Q: What does r2SCAN+rVV10//rev-vdW-DF2 give for the reaction Ru(C2H5)Cp(CO)2* → Ru(CH3CH)Cp(CO)2* + H* on Ru(0001) precovered with 1.9 (Cp) per nm² (in-plane cell area 1.59 nm²) (remark: the same calculation in rev-vdW-DF2 missed its lab check on clean surfaces' barriers)?
A: The E_TS − E_IS, with the adsorbed reactant as initial state is 0.54 eV, the transition-state level on the energy profile, with the gas-phase reactant as zero is -2.77 eV and the TS energy shift, covered minus clean surface, gas-referenced is 0.29 eV.

Q: What does RPBE//rev-vdW-DF2 give for the reaction HCOOH* → COOH* + H* on Mo(110) precovered with 7.1 F per nm² (1.12 nm² cell) (remark: the layer rearranges into a higher form than its reference, and a lower one may exist; the barrier may be too high, as the path starts above the reactants' lowest state)?
A: The E_TS − E_IS, with the adsorbed reactant as initial state is 0.41 eV.

Q: What does r2SCAN+rVV10//rev-vdW-DF2 give for H loss from cyclo[CH2CH2CH2CH2CH2]* to the surface, giving cyclo[CH2CH2CH2CH2CH]* + H*, on Rh(211) (remark: the same calculation in rev-vdW-DF2 missed its lab check; the slab's lower magnetic state isn't used)?
A: The E_TS − E_IS, with the adsorbed reactant as initial state is 0.26 eV and the transition-state level on the energy profile, with the gas-phase reactant as zero is -0.63 eV.